First-principles data

When the point defect Au_Cu (site 2 of 2) in LaAgCu2F8 [C2, No. 5] (substitution level 1/4) is calculated with DFT-PBEsol, the relative change in mean atomic volume is 1.415 %. We ran DFT-PBEsol on a neutral Te vacancy (site 5 of 5) in Cd4Hg3Se2Te5 [P1] (28-atom cell, from the pure elements) and found that its formation enthalpy is 1.52 eV. When the point defect I_Cl in AgBi2Se3Cl [P2_1/m, No. 11] (substitution level 1/4) is calculated with DFT-PBEsol, the substitution energy is 0.77 eV. We ran DFT-r2SCAN on CuAg3O4 [Fmmm, No. 69] and found that its average volume per atom is 13.6 Å³/atom. When CdIn5Al6N12 [Pmm2, No. 25] (distant pair) is calculated with DFT-PBEsol, the defect–defect interaction energy (negative if attractive) is -0.075 eV. When InSb3Se6 [P2_1/m, No. 11] is calculated with DFT-PBEsol, the B0 is 25 GPa. When a (100)-oriented surface of MgAg8In2 [C2/m, No. 12] (film thickness 21.5 Å) is calculated with DFT-PBEsol, the density of electronic states g(E) within roughly 0.2 eV on either side of the Fermi level is 0.298 states/eV per atom. We ran DFT-PBEsol on Cs3K2AgSb2 [R-3m, No. 166] (remark: without LO-TO splitting) and found that its ω_max(Γ) is 183 cm^-1. When Ta4SbS7 [C2/m, No. 12] (dopants on nearby sites) is calculated with MACE-MPA-0 (machine-learned potential) (remark: doubtful: it includes the strain energy of another functional's geometry), the defect–defect interaction energy (negative if attractive) is 1.018 eV. When the point defect Cd_Zn in CaZnAl [C2/m, No. 12] (substitution level 1/12) is calculated with PET-OMAD-S (machine-learned potential), the substitution energy is 0.02 eV. When a (010)-oriented surface of Ga [Cmcm, No. 63] (film thickness 16.0 Å) is calculated with DFT-r2SCAN, the density of electronic states g(E) within roughly 0.2 eV on either side of the Fermi level is 0.364 states/eV per atom. When the point defect Bi_Mo in ordered Mo0.5W0.5STe [P-6m2, No. 187] (substitution level 1/4) is calculated with DFT-r2SCAN (remark: doubtful: it includes the strain energy of another functional's geometry), the substitution energy is 4.09 eV. When a (010)-oriented surface of Na6MgSn2 [C2/m, No. 12] (film thickness 10.9 Å) is calculated with MACE-MPA-0 (machine-learned potential), the surface energy per unit area is 0.31 J/m². We ran HSEsol on a (010)-oriented surface of Ba2SrAg [Pnma, No. 62] (film thickness 11.1 Å) and found that its workfunction is 2.34 eV. When a (001)-oriented surface of Ti2Cr2C3 [C2/m, No. 12] (film thickness 9.6 Å) is calculated with DFT-PBEsol, the avg. NN distance rNN is 1.949 Å, the slab thickness between the outermost nuclei is 7.924 Å and the minimum distance between any two atoms is 1.837 Å. When a (010)-oriented surface of Ti2N2O [Cmc2_1, No. 36] (film thickness 6.0 Å) is calculated with DFT-r2SCAN, the conduction band minimum below the vacuum level is 2.50 eV.